DFT results

crystal, symmetry, system, functional, result
Ca6Ti3Ta5N14, R-3m, -, r2SCAN meta-GGA, least plasma energy over polarisations 1.32 eV; ratio of the second-greatest to the greatest of the three principal plasma energies 1; share of sunlight that a flat surface absorbs 50 %; transmittance of daylight through a film 200 nm thick 3 %; plasmonic quality −ε1/ε2 at 555 nm 0.00; reflectance at 555 nm 22 %
Sr2YO3, Immm, -, r2SCAN+rVV10, least plasma energy over polarisations 4.01 eV; ratio of the second-greatest to the greatest of the three principal plasma energies 0.99; share of sunlight that a flat surface absorbs 34 %; transmittance of daylight through a film 10 nm thick 94 %; plasmonic quality −ε1/ε2 at 633 nm 3.25; reflectance at 633 nm 77 %
Rb12WO6, R-3, -, r2SCAN meta-GGA, least plasma energy over polarisations 1.85 eV; ratio of the second-greatest to the greatest of the three principal plasma energies 1; share of sunlight that a flat surface absorbs 58 %; transmittance of daylight through a film 10 nm thick 94 %; plasmonic quality −ε1/ε2 at 633 nm 0.08; reflectance at 633 nm 22 %
In2SnTa2O6, C2/m, -, r2SCAN+rVV10, least plasma energy over polarisations 0.40 eV; ratio of the second-greatest to the greatest of the three principal plasma energies 0.98; share of sunlight that a flat surface absorbs 37 %; transmittance of daylight through a film 10 nm thick 74 %; plasmonic quality −ε1/ε2 at 633 nm 1.94; reflectance at 633 nm 63 %
K2GeH2, P-1, -, r2SCAN meta-GGA, least plasma energy over polarisations 1.48 eV; ratio of the second-greatest to the greatest of the three principal plasma energies 0.74; share of sunlight that a flat surface absorbs 68 %; transmittance of daylight through a film 200 nm thick 15 %; plasmonic quality −ε1/ε2 at 555 nm 0.00; reflectance at 555 nm 7 %
AgCuCdAlSe4, I-4, -, r2SCAN+rVV10, least plasma energy over polarisations 2.07 eV; ratio of the second-greatest to the greatest of the three principal plasma energies 1; share of sunlight that a flat surface absorbs 74 %; transmittance of daylight through a film 10 nm thick 89 %; plasmonic quality −ε1/ε2 at 1064 nm 0.96; reflectance at 1064 nm 49 %
Ca2LuSe2S, P-3m1, -, r2SCAN meta-GGA, least plasma energy over polarisations 1.93 eV; ratio of the second-greatest to the greatest of the three principal plasma energies 1; share of sunlight that a flat surface absorbs 58 %; transmittance of daylight through a film 10 nm thick 94 %; plasmonic quality −ε1/ε2 at 633 nm 0.00; reflectance at 633 nm 4 %
MgTi3N4, Pm-3m, -, r2SCAN meta-GGA, least plasma energy over polarisations 5.62 eV; ratio of the second-greatest to the greatest of the three principal plasma energies 1; share of sunlight that a flat surface absorbs 48 %; transmittance of daylight through a film 200 nm thick 4 %; plasmonic quality −ε1/ε2 at 555 nm 0.00; reflectance at 555 nm 19 %
TaNb2N4, I4/mmm, "wavelength: 633, thickness: 10", DFT (PBEsol), least plasma energy over polarisations 3.47 eV; ratio of the second-greatest to the greatest of the three principal plasma energies 1; reflectance at 633 nm 61 %; plasmonic quality −ε1/ε2 at 633 nm 0.71; lightness L* 73; redness a* 9
Li13Mg3Pd5Ge5Te3, R3m, "wavelength: 633, thickness: 10", DFT (PBEsol), least plasma energy over polarisations 0.13 eV; ratio of the second-greatest to the greatest of the three principal plasma energies 1; width of the clear window above the lowest plasmon 0.00 eV; reflectance at 633 nm 17 %; plasmonic quality −ε1/ε2 at 633 nm 0.00; lightness L* 47
Li2MgHf6Zr3N12, P-3m1, -, r2SCAN meta-GGA, least plasma energy over polarisations 4.78 eV; ratio of the second-greatest to the greatest of the three principal plasma energies 1; share of sunlight that a flat surface absorbs 42 %; transmittance of daylight through a film 10 nm thick 88 %; plasmonic quality −ε1/ε2 at 633 nm 0.64; reflectance at 633 nm 35 %
Ba4PbBi3O12, R-3, -, r2SCAN meta-GGA, least plasma energy over polarisations 2.02 eV; ratio of the second-greatest to the greatest of the three principal plasma energies 0.69; share of sunlight that a flat surface absorbs 66 %; transmittance of daylight through a film 200 nm thick 25 %; plasmonic quality −ε1/ε2 at 555 nm 0.00; reflectance at 555 nm 8 %